Calculated properties

When tetragonal Pb₂SbF (P4/mmm) is calculated with SevenNet-0 (machine-learned potential), the lowest optical-branch frequency at the BZ center (negative for an imaginary mode) is -25.94 cm-1.
When MgZnSc4O8 (F-43m) is calculated with SevenNet-0+D3(BJ) (machine-learned potential), the longitudinal sound velocity vl (polycrystalline) is 7.625 km/s, the S-wave velocity of the polycrystalline material is 3.961 km/s and the Debye temperature derived from elastic moduli is 576.7 K.